CaBiO(PO4) in P-1 / r²SCAN+rVV10 / mean Li half-cell voltage on discharge to 1.5 V: 2.31 V / specific capacity for lithium down to 1.5 V: 223 mAh/g / relative volume change upon reaction with lithium down to 1.5 V: 27 % / share of the capacity that could be charge-compensated by complete reduction of bismuth: 100 %
MgMnF₆ in R3̄, No. 148 / r2SCAN / mean Li half-cell voltage on discharge to 1.5 V: 2.96 V / specific capacity for lithium down to 1.5 V: 555 mAh/g / relative volume change upon reaction with lithium down to 1.5 V: 18 %
molybdenum ferrite in C2/m, No. 12 / r²SCAN+U / mean Li half-cell voltage on discharge to 1.5 V: 1.89 V / specific capacity for lithium down to 1.5 V: 296 mAh/g / relative volume change upon reaction with lithium down to 1.5 V: 31 % / share of the capacity that could be charge-compensated by complete reduction of iron: 67 %
MnZrF₈ in Cmmm, No. 65 / r2SCAN / mean Li half-cell voltage on discharge to 1.5 V: 3.23 V / specific capacity for lithium down to 1.5 V: 360 mAh/g / relative volume change upon reaction with lithium down to 1.5 V: 17 %
MnTi₂F₉ in P3̄m1, No. 164 / r2SCAN / mean Li half-cell voltage on discharge to 1.5 V: 1.84 V / specific capacity for lithium down to 1.5 V: 500 mAh/g / relative volume change upon reaction with lithium down to 1.5 V: -6 %
tin tetrafluoride in I4/mmm, No. 139 / r2SCAN / mean Li half-cell voltage on discharge to 1.5 V: 3.06 V / specific capacity for lithium down to 1.5 V: 551 mAh/g / relative volume change upon reaction with lithium down to 1.5 V: 51 %